Calculated properties

rubidium metatitanate [Cmcm] / DD-r2SCANH with spin-orbit coupling / computed band gap 6.9 eV
Mg4B6O13 [I-43m] / a calculation of effective masses (r2SCAN on HSE06's structure, without spin-orbit coupling) / density-of-states mass of the electrons 0.62 mₑ / density-of-states mass of the holes 19.44 mₑ / mean hole mass 6.31 mₑ / electrons' least distance to the next band, among the states near their edge 3.52 eV / electron mass in the lightest direction 0.63 mₑ / electron mass in the heaviest direction 0.63 mₑ
TlGaI4 [P21/c] / r2SCAN+rVV10 / bulk modulus 11 GPa
double perovskite Sr2ZnUO6 / r2SCAN / density 6.89 g/cm³ / energy above competing phases 35 meV/atom / cohesive energy 5.77 eV/atom
IrSnGe3 [P3121] / r2SCAN / volume 19 Å³ per atom
Al3MoO6 [R32] / r2SCAN+U / formation energy -3.0 eV per atom
V3Fe3Si2 [R32] / r2SCAN / bulk modulus 170 GPa
PdPtIn2 [P4/mmm] / r2SCAN / magnetic moment 0.0 μB per atom
Y5Th2Sc2 (001) surface [Cmcm] / r2SCAN (remark: on (001), C next to Sc and Y, H to Sc, Th and Y) / energy of CH4's fragments side by side in r2SCAN -1.24 eV
Cs2AgUBr6 [I4/m] / r2SCAN+rVV10 (remark: the magnetic order is undecided) / magnetic moment 0.3 μB per atom
SrBi2O4 [P42/mbc] / HSE06 / computed band gap 3.7 eV
CuMgBeInTe4 [I-4] / HSE06 / computed least direct gap 1.54 eV / computed band gap with spin-orbit coupling 1.29 eV
CsHf12B16Bi7 [P3m1] / r2SCAN+rVV10 / volume 17 Å³ per atom
In2SbTe [R3m] / r2SCAN+rVV10 / volume 35 Å³ per atom
Cu2ZnSiTeSe3 [Cm] / r2SCAN / magnetic moment 0.0 μB per atom
NbVO5 [Pnma] / HSE06 / computed least direct gap 3.94 eV
AcRhSi3 [C2/m] / r2SCAN / computed band gap 0.0 eV
Tl8RuP7O16F16 [Amm2] / HSE06 / computed band gap 2.9 eV
Ce2Y15Ta5Tc2O42 [P1] / r2SCAN / formation energy -3.5 eV per atom
NaBi2OS2Cl [P4/nmm] / r2SCAN+rVV10 / bulk modulus 58 GPa
ScGa3O6 [R-3] / r2SCAN / mean surface energy of the equilibrium shape 1.34 J/m² / share of the equilibrium shape on its main form of face 23 % / flatness of the equilibrium shape 1.2 / elongation of the equilibrium shape 1 / sphericity of the equilibrium shape 0.95 / formation energy of a 5 nm particle -2.377 eV per atom
ε-cobalt monosilicide, dilute-limit Ga incorporation / r2SCAN / heat of solution of Ga on Si's site -0.15 eV / heat of solution of Ga on Si's site at saturation 0.23 eV / change of volume by one atom of Ga on Si's site 3.0 Å³
NaCuHgHfO4 [P2/c] / HSE06 / volume 15 Å³ per atom
KCdAs [P4/nmm] / r2SCAN+rVV10 / magnetic moment 0.0 μB per atom